[DFT (r2SCAN)] Mn2Fe3Ge (P6_3/mmc): atomic volume = 13.2 A^3/atom
[PET-MAD-S 1.6 (machine-learned potential)] Sc3Ga2Al3P8 (Cmm2), +1.6% biaxial strain in the (001) plane: atomic volume = 22.9 A^3/atom
[PET-OMAD-S (machine-learned potential)] Nb2GaSi (P63/mmc): atomic volume = 17.3 A^3/atom
[BEEF-vdW] Hf3Mo2Se9Te (P3m1), at 2 GPa: atomic volume = 23.4 A^3/atom
[DFT-PBEsol] LaSe2 (P4/nmm): atomic volume = 24.8 A^3/atom
[DFT (r2SCAN)] ordered GeS0.5Se0.25Te0.25 (R3m), R3m order with 30% unlike pairs: atomic volume = 23.4 A^3/atom
[HSE12s+SOC] CsCl-type CaHg (Pm-3m): atomic volume = 27.2 A^3/atom
[PET-MAD-S 1.6 (machine-learned potential)] Ni6CuAgGa4 (I4/mmm), +3% biaxial strain in the (100) plane: atomic volume = 12.5 A^3/atom
[hybrid DFT (HSE06)] Lu2Pt2In (P4/mbm): atomic volume = 21.1 A^3/atom
[DFT-PBEsol] ordered Al0.6In0.4As0.4Sb0.6 (Cm): atomic volume = 28.7 A^3/atom
[DFT-PBEsol] ordered GeSe0.25Te0.75 (Cm), -2.4% biaxial strain in the (001) plane: atomic volume = 24.7 A^3/atom
[MACE-MPA-0 (machine-learned potential)] ordered Sc0.75In0.25N (C2/c), +3% biaxial strain in the (001) plane: atomic volume = 12.3 A^3/atom